Computed values

W(110) (clean surface), reaction Ta(NMe2)5 → Ta(NMe2)4* + NMe2* (Ta(NMe2)5 = pentakis(dimethylamido)tantalum) at a full inhibitor layer of (dimethylamino)trimethylsilane (bound by SiMe3(NMe2) → SiC5H14N* + ½ H2; 2.0 per nm²), less one molecule per cell,, 1.48 nm² surface unit cell, gas-phase pressure of 10 Pa
functional: transition-state theory on r2SCAN+rVV10
remark: not checked against measurements; a product has no bond to the surface, and might desorb; the top may be a constrained point on the way into the layer; with estimated vibrations
log10 of the reverse rate constant in s⁻¹ (250 °C): 4.6